Simulation summary

HSE06+D3(BJ) gives Nb₃S₄Se₂ (P3m1, no. 156) (using the Re₃S₄Se₂ cell parameters) a density of states within about 0.2 eV of the Fermi level of 0.540 states/eV per atom.